According to r²SCAN, orthorhombic PdSc (Cmcm) has an average QTAIM atomic volume of Sc of 11.4 Å^3 and an average QTAIM atomic volume of Pd of 25.8 Å^3. According to r²SCAN+rVV10, Ca2Sn2Bi (P4/mbm) has an average QTAIM atomic volume of Ca of 15.8 Å^3, an average QTAIM atomic volume of Sn of 38.4 Å^3 and an average QTAIM atomic volume of Bi of 40.9 Å^3. According to r²SCAN, tetragonal PtAc₂RaO₅ (P4/mbm) has an average QTAIM atomic volume of Ra of 27.2 Å^3, an average QTAIM atomic volume of Pt of 19.9 Å^3, an average QTAIM atomic volume of Ac of 20.1 Å^3 and an average QTAIM atomic volume of O of 13.5 Å^3. At the r²SCAN+rVV10 level, HgPdCl6 (P-31c) shows an average QTAIM atomic volume of Hg of 20.1 Å^3, an average QTAIM atomic volume of Pd of 12.6 Å^3 and an average QTAIM atomic volume of Cl of 27.8 Å^3.